formula & symmetry & theory & remark & result & experimental value \\
\hline
InGa5P6 & P31m & GGA-PBEsol & doubtful & average high-frequency dielectric constant 10.52; κl,avg (300 K) 52.78 W/mK; basal-plane (⊥ c) lattice thermal conductivity at T = 300 K 53.07 W/mK; lattice thermal conductivity parallel to c (300 K) 52.21 W/mK; average κL at 300 K (isotopically pure) 55.10 W/mK; long-wavelength index of refraction (isotropic average) 3.243 & - \\
Cs4TeSeS4 & Cm & N12 & doubtful & average high-frequency dielectric constant 4.253; long-wavelength index of refraction (isotropic average) 2.062 & - \\
Mg2CdHgTe4 & P3m1 & GGA-PBEsol & doubtful & average high-frequency dielectric constant 8.300; long-wavelength index of refraction (isotropic average) 2.881 & - \\
tantala & Cmmm & GGA-PBEsol & - & average high-frequency dielectric constant 5.513; long-wavelength index of refraction (isotropic average) 2.348 & Ta2O5 (phase not stated): electronic permittivity 4.84 (refractive index squared), refractive index 2.28 (at 400 nm) \\
Li2RbPSeS3 & Cm & r2SCAN meta-GGA & - & average high-frequency dielectric constant 3.940; long-wavelength index of refraction (isotropic average) 1.985 & - \\
Cs2ThCl4Br2 & C2/m & r2SCAN meta-GGA & - & average high-frequency dielectric constant 2.817; long-wavelength index of refraction (isotropic average) 1.678 & - \\
K2HgSe2 & I4/mmm & SOGGA11 & - & average high-frequency dielectric constant 3.251; long-wavelength index of refraction (isotropic average) 1.803 & - \\
MgAg2TiSe4 & I-4 & r2SCAN+D3(BJ)-ATM & - & average high-frequency dielectric constant 7.320; long-wavelength index of refraction (isotropic average) 2.705 & - \\
Mg2AlGa3O8 & R-3m & r2SCAN+D3(BJ) & - & average high-frequency dielectric constant 3.300; long-wavelength index of refraction (isotropic average) 1.817; refractive index difference ne − no -0.027 & - \\
Tl2HfBr2I4 & C2/m & r2SCAN meta-GGA & - & average high-frequency dielectric constant 4.715; long-wavelength index of refraction (isotropic average) 2.171 & - \\
InBi2AsTa4O16 & P1 & N12 & - & average high-frequency dielectric constant 5.567; long-wavelength index of refraction (isotropic average) 2.360 & - \\
Na2In4ICl5 & C2/m & GGA-PBEsol & - & average high-frequency dielectric constant 5.481; long-wavelength index of refraction (isotropic average) 2.341 & - \\
Mg3Zn2CdCl6 & C2/m & GGA-PBEsol & doubtful: it relaxed to a cell whose proportions differ from the given one's by over 8% & average high-frequency dielectric constant 9.514; long-wavelength index of refraction (isotropic average) 3.085 & - \\
Rb2AsBr5 & I4mm & BLYP & - & average high-frequency dielectric constant 3.075; long-wavelength index of refraction (isotropic average) 1.754; refractive index difference ne − no -0.183 & - \\
Sn2SiN4 & P2_1/m & GGA-PBEsol & doubtful & average high-frequency dielectric constant 5.704; long-wavelength index of refraction (isotropic average) 2.388 & - \\
BaSrGeSe4 & Pm & r2SCAN meta-GGA & - & average high-frequency dielectric constant 5.339; long-wavelength index of refraction (isotropic average) 2.311 & - \\
CsMg4As3 & P4/mmm & GGA-PBEsol & doubtful & average high-frequency dielectric constant 7.698; long-wavelength index of refraction (isotropic average) 2.775 & - \\
Cs3RbPb4Br12 & Pm & GGA-PBEsol & - & average high-frequency dielectric constant 4.100; long-wavelength index of refraction (isotropic average) 2.025 & - \\
Ba2LuSbO6 & Fm-3m & GGA-PBEsol & - & average high-frequency dielectric constant 4.433; long-wavelength index of refraction (isotropic average) 2.105; refractive index difference ne − no 0.000; lowest zone-center optical phonon frequency (negative if imaginary) -32.84 cm⁻¹ & - \\
AlPS2Te2 & P1 & GGA-PBEsol & doubtful & average high-frequency dielectric constant 9.232; long-wavelength index of refraction (isotropic average) 3.038 & - \\
Sr3STe2 & C2/m & r2SCAN meta-GGA & - & average high-frequency dielectric constant 5.064; long-wavelength index of refraction (isotropic average) 2.250 & - \\
BeZn3S4 & P-43m & DFT-LDA & - & average high-frequency dielectric constant 5.988; long-wavelength index of refraction (isotropic average) 2.447; refractive index difference ne − no 0.000 & - \\
Be2Al2Si2P3N3 & P1 & GGA-PBEsol & doubtful: differences from other cells or methods may come from unequal k-meshes, smearings or other settings & average high-frequency dielectric constant 8.947 & - \\
CaWSe4 & I4_1/a & r2SCAN meta-GGA & doubtful & average high-frequency dielectric constant 7.606; long-wavelength index of refraction (isotropic average) 2.758 & - \\